First-principles data

crystal, symmetry, system, method, H adsorption energy (RPBE) [eV]
Sn4Cu4La3, Immm, (110) slab, RPBE, -0.14